formula & symmetry & method & remark & cell length a [angstrom] & lattice constant b [angstrom] & unit-cell parameter c [angstrom] & lattice angle β [deg] \\
\hline
monoclinic CsInTe₂ & C2/c & HSE06+D3 & it relaxed far from the starting structure & 12.215 & 12.211 & 17.878 & 103.25 \\